Calculated properties

- Er3NiGaS7 (P63, #173): r2SCAN meta-GGA electric field gradient Vzz at Ni 1.09 ×10²¹ V/m², η of the EFG at Ni 0.00, modulus of the nickel nuclear quadrupole coupling e²Qq/h 4.28 MHz, highest zero-field quadrupole resonance frequency of the Ni nuclei 2.14 MHz, electric field gradient Vzz at Ga -0.38 ×10²¹ V/m², η of the EFG at Ga 0.00
- Pd4Ag2Au5 (P-1, #2): r2SCAN meta-GGA electric field gradient Vzz at Ag 1.17 ×10²¹ V/m², η of the EFG at Ag 0.67
- Ag2CuGeSe4 (I-4, #82): r2SCAN meta-GGA electric field gradient Vzz at Cu -0.79 ×10²¹ V/m², η of the EFG at Cu 0.00, modulus of the copper nuclear quadrupole coupling e²Qq/h 4.21 MHz, highest zero-field quadrupole resonance frequency of the Cu nuclei 2.11 MHz, electric field gradient Vzz at Ge -0.01 ×10²¹ V/m², electric field gradient Vzz at Se 27.9 ×10²¹ V/m²
- BaAgTe2Se4 (I-42m, #121): r2SCAN+rVV10 electric field gradient Vzz at Ag 1.49 ×10²¹ V/m², η of the EFG at Ag 0.00, electric field gradient Vzz at Ba -0.94 ×10²¹ V/m², η of the EFG at Ba 0.00, modulus of the barium nuclear quadrupole coupling e²Qq/h 5.39 MHz, highest zero-field quadrupole resonance frequency of the Ba nuclei 2.69 MHz
- WNi2Pt6 (C2/m, #12): r2SCAN meta-GGA electric field gradient Vzz at W -5.23 ×10²¹ V/m², η of the EFG at W 0.88, electric field gradient Vzz at Ni -2.84 ×10²¹ V/m², η of the EFG at Ni 0.03, modulus of the nickel nuclear quadrupole coupling e²Qq/h 11.1 MHz, highest zero-field quadrupole resonance frequency of the Ni nuclei 5.57 MHz
- DyCo(CN)6·4H2O (Cmcm): r2SCAN+rVV10 electric field gradient Vzz at Co 0.33 ×10²¹ V/m², η of the EFG at Co 0.31, modulus of the cobalt nuclear quadrupole coupling e²Qq/h 3.31 MHz, highest zero-field quadrupole resonance frequency of the Co nuclei 0.703 MHz
- Er5Sb3 (P63/mcm, #193): r2SCAN+rVV10 electric field gradient Vzz at Sb 6.52 ×10²¹ V/m², η of the EFG at Sb 0.17, modulus of the antimony nuclear quadrupole coupling e²Qq/h 85.7 MHz, highest zero-field quadrupole resonance frequency of the Sb nuclei 25.5 MHz
- Al2SnOBr6 (P21/c, #14): r2SCAN+rVV10 electric field gradient Vzz at Sn -10.1 ×10²¹ V/m², η of the EFG at Sn 0.55, electric field gradient Vzz at O -4.72 ×10²¹ V/m², η of the EFG at O 0.01, modulus of the oxygen nuclear quadrupole coupling e²Qq/h 2.92 MHz, highest zero-field quadrupole resonance frequency of the O nuclei 0.876 MHz
- TiV2Ir9 (P4/mmm, #123): r2SCAN meta-GGA electric field gradient Vzz at Ti 0.23 ×10²¹ V/m², η of the EFG at Ti 0.00, modulus of the titanium nuclear quadrupole coupling e²Qq/h 1.39 MHz, highest zero-field quadrupole resonance frequency of the Ti nuclei 0.297 MHz, electric field gradient Vzz at V 0.03 ×10²¹ V/m²
- HgGaBr (P3m1): r2SCAN+rVV10 electric field gradient Vzz at Ga 0.33 ×10²¹ V/m², η of the EFG at Ga 0.00, modulus of the gallium nuclear quadrupole coupling e²Qq/h 1.35 MHz, highest zero-field quadrupole resonance frequency of the Ga nuclei 0.675 MHz, electric field gradient Vzz at Br -6.29 ×10²¹ V/m², η of the EFG at Br 0.00
- Ag2MnTi2S6 (P-31m, #162): r2SCAN meta-GGA electric field gradient Vzz at Ag -1.61 ×10²¹ V/m², η of the EFG at Ag 0.00, electric field gradient Vzz at Mn 0.56 ×10²¹ V/m², η of the EFG at Mn 0.25, modulus of the manganese nuclear quadrupole coupling e²Qq/h 4.43 MHz, highest zero-field quadrupole resonance frequency of the Mn nuclei 1.31 MHz
- ScTiAg4Al2 (P4/mmm, #123): r2SCAN meta-GGA electric field gradient Vzz at Sc 0.25 ×10²¹ V/m², η of the EFG at Sc 0.00, modulus of the scandium nuclear quadrupole coupling e²Qq/h 1.32 MHz, highest zero-field quadrupole resonance frequency of the Sc nuclei 0.283 MHz, electric field gradient Vzz at Ti 0.07 ×10²¹ V/m², η of the EFG at Ti 0.00
- La5Ge2Se2 (Cmce): r2SCAN+rVV10 electric field gradient Vzz at Ge 9.05 ×10²¹ V/m², η of the EFG at Ge 0.32, modulus of the germanium nuclear quadrupole coupling e²Qq/h 42.9 MHz, highest zero-field quadrupole resonance frequency of the Ge nuclei 7.09 MHz, electric field gradient Vzz at Se -3.02 ×10²¹ V/m², η of the EFG at Se 0.64
- TcBr3 (P63/mcm, #193): r2SCAN+rVV10 electric field gradient Vzz at Tc -10.2 ×10²¹ V/m², η of the EFG at Tc 0.08, modulus of the technetium nuclear quadrupole coupling e²Qq/h 31.8 MHz, highest zero-field quadrupole resonance frequency of the Tc nuclei 5.29 MHz, electric field gradient Vzz at Br -29.1 ×10²¹ V/m², η of the EFG at Br 0.20
- YMgInGa (Pmmm, #47): r2SCAN meta-GGA electric field gradient Vzz at In -12.1 ×10²¹ V/m², η of the EFG at In 0.93, modulus of the indium nuclear quadrupole coupling e²Qq/h 226 MHz, highest zero-field quadrupole resonance frequency of the In nuclei 34.9 MHz, electric field gradient Vzz at Ga 7.74 ×10²¹ V/m², η of the EFG at Ga 0.78
- Cu5AuGa2 (I4/mmm, #139): r2SCAN meta-GGA electric field gradient Vzz at Ga -0.84 ×10²¹ V/m², η of the EFG at Ga 0.39, modulus of the gallium nuclear quadrupole coupling e²Qq/h 3.46 MHz, highest zero-field quadrupole resonance frequency of the Ga nuclei 1.77 MHz
- C15H16INORu (P-1): r2SCAN+rVV10 electric field gradient Vzz at N -4.59 ×10²¹ V/m², η of the EFG at N 0.10, modulus of the nitrogen nuclear quadrupole coupling e²Qq/h 2.27 MHz, highest zero-field quadrupole resonance frequency of the N nuclei 1.76 MHz, electric field gradient Vzz at Ru 12.4 ×10²¹ V/m², η of the EFG at Ru 0.55
- Ta2NiGe (P21/m): r2SCAN meta-GGA electric field gradient Vzz at Ni -1.82 ×10²¹ V/m², η of the EFG at Ni 0.71, modulus of the nickel nuclear quadrupole coupling e²Qq/h 7.15 MHz, highest zero-field quadrupole resonance frequency of the Ni nuclei 3.86 MHz, electric field gradient Vzz at Ge 1.68 ×10²¹ V/m², η of the EFG at Ge 0.00
- Mn2PuSe4 (Cmcm, #63): r2SCAN meta-GGA electric field gradient Vzz at Mn -2.94 ×10²¹ V/m², η of the EFG at Mn 0.06, modulus of the manganese nuclear quadrupole coupling e²Qq/h 23.5 MHz, highest zero-field quadrupole resonance frequency of the Mn nuclei 7.04 MHz
- CaEuPb2 (P4/mmm, #123): r2SCAN meta-GGA electric field gradient Vzz at Ca -0.92 ×10²¹ V/m², η of the EFG at Ca 0.00, modulus of the calcium nuclear quadrupole coupling e²Qq/h 0.911 MHz, highest zero-field quadrupole resonance frequency of the Ca nuclei 0.195 MHz, electric field gradient Vzz at Eu -6.58 ×10²¹ V/m², η of the EFG at Eu 0.00
- AgCrO4 (Cmcm): r2SCAN meta-GGA electric field gradient Vzz at Ag 13.4 ×10²¹ V/m², η of the EFG at Ag 0.21, electric field gradient Vzz at Cr -1.42 ×10²¹ V/m², η of the EFG at Cr 0.37, modulus of the chromium nuclear quadrupole coupling e²Qq/h 5.15 MHz, highest zero-field quadrupole resonance frequency of the Cr nuclei 2.63 MHz
- MnRh5 (Amm2, #38): r2SCAN meta-GGA electric field gradient Vzz at Mn 1.63 ×10²¹ V/m², η of the EFG at Mn 0.03, modulus of the manganese nuclear quadrupole coupling e²Qq/h 13.0 MHz, highest zero-field quadrupole resonance frequency of the Mn nuclei 3.91 MHz
- SrCaAu4In2 (R-3m): r2SCAN meta-GGA electric field gradient Vzz at Sr -2.20 ×10²¹ V/m², η of the EFG at Sr 0.00, modulus of the strontium nuclear quadrupole coupling e²Qq/h 16.2 MHz, highest zero-field quadrupole resonance frequency of the Sr nuclei 2.70 MHz, electric field gradient Vzz at Ca -0.76 ×10²¹ V/m², η of the EFG at Ca 0.00
- RbLiMoO4 (Cc, #9): r2SCAN meta-GGA electric field gradient Vzz at Rb 2.34 ×10²¹ V/m², η of the EFG at Rb 0.16, modulus of the rubidium nuclear quadrupole coupling e²Qq/h 7.55 MHz, highest zero-field quadrupole resonance frequency of the Rb nuclei 3.79 MHz, electric field gradient Vzz at Li -0.046 ×10²¹ V/m², η of the EFG at Li 0.13
- BaAg5 (P6/mmm, #191): r2SCAN meta-GGA electric field gradient Vzz at Ba 10.2 ×10²¹ V/m², η of the EFG at Ba 0.00, modulus of the barium nuclear quadrupole coupling e²Qq/h 58.4 MHz, highest zero-field quadrupole resonance frequency of the Ba nuclei 29.2 MHz
- YCuOS (P4/nmm, #129): r2SCAN meta-GGA electric field gradient Vzz at Y 6.74 ×10²¹ V/m², η of the EFG at Y 0.00, electric field gradient Vzz at Cu -0.158 ×10²¹ V/m², η of the EFG at Cu 0.00, modulus of the copper nuclear quadrupole coupling e²Qq/h 0.842 MHz, highest zero-field quadrupole resonance frequency of the Cu nuclei 0.421 MHz
- K2Cu2GeS4 (P2/c, #13): r2SCAN meta-GGA electric field gradient Vzz at Cu 4.14 ×10²¹ V/m², η of the EFG at Cu 0.69, modulus of the copper nuclear quadrupole coupling e²Qq/h 22.0 MHz, highest zero-field quadrupole resonance frequency of the Cu nuclei 11.8 MHz, electric field gradient Vzz at Ge 1.11 ×10²¹ V/m², η of the EFG at Ge 0.94
- RbPbInCl6 (P-31c, #163): r2SCAN+rVV10 electric field gradient Vzz at In -0.13 ×10²¹ V/m², η of the EFG at In 0.00, modulus of the indium nuclear quadrupole coupling e²Qq/h 2.43 MHz, highest zero-field quadrupole resonance frequency of the In nuclei 0.405 MHz, electric field gradient Vzz at Cl 9.86 ×10²¹ V/m², η of the EFG at Cl 0.71
- Cu2Zn3Al (Fddd, #70): r2SCAN meta-GGA electric field gradient Vzz at Cu -0.62 ×10²¹ V/m², η of the EFG at Cu 0.46, modulus of the copper nuclear quadrupole coupling e²Qq/h 3.30 MHz, highest zero-field quadrupole resonance frequency of the Cu nuclei 1.71 MHz, electric field gradient Vzz at Al -0.46 ×10²¹ V/m², η of the EFG at Al 0.57
- Mo2Pd6Pt (C2/m, #12): r2SCAN meta-GGA electric field gradient Vzz at Mo -3.56 ×10²¹ V/m², η of the EFG at Mo 0.73, modulus of the molybdenum nuclear quadrupole coupling e²Qq/h 1.89 MHz, highest zero-field quadrupole resonance frequency of the Mo nuclei 0.523 MHz
- Ti5NbNi4 (P4/mmm, #123): r2SCAN meta-GGA electric field gradient Vzz at Nb -1.31 ×10²¹ V/m², η of the EFG at Nb 0.00, modulus of the niobium nuclear quadrupole coupling e²Qq/h 10.2 MHz, highest zero-field quadrupole resonance frequency of the Nb nuclei 1.69 MHz
- K4CoMo4O15 (P-1, #2): r2SCAN+U electric field gradient Vzz at Co 8.81 ×10²¹ V/m², η of the EFG at Co 0.17, modulus of the cobalt nuclear quadrupole coupling e²Qq/h 89.5 MHz, highest zero-field quadrupole resonance frequency of the Co nuclei 19.1 MHz